According to GLLB-SC, Ge2N2O (Cmc21, no. 36) has an electron effective mass m* of 0.33 mₑ.

According to r²SCAN+D3(BJ), lithium tellurite (Cmm2, no. 35) has an electron effective mass m* of 0.81 mₑ.

According to PBE+D2, gallium(III) arsenide (biaxially strained by -2.4% in the (001) plane) has an electron effective mass m* of 0.04 mₑ. In the lab, unstrained GaAs (F-43m) shows an electron mass of 0.067 m_e (bulk).

At the PBEsol level, Al4PAs3 (Pmm2, no. 25) (biaxially strained by -1.6% in the (001) plane) shows an electron effective mass m* of 0.30 mₑ.

According to vdW-DF, Y4MgZnSe8 (F-43m, no. 216) (P = 0.5 GPa) has an electron effective mass m* of 0.25 mₑ.

According to PBE, Be3CoO4 (I-42m, no. 121) has an electron effective mass m* of 1.15 mₑ.

At the PBE level, Sr2BiTaO6 (Pmm2, no. 25) (at the lattice parameters of Ca2BiTaO6) shows an electron effective mass m* of 2.45 mₑ.

At the r2SCAN level, CoF2 (P42/mnm) (remark: not the ground state; doubtful) shows an electron effective mass m* of 8.08 mₑ.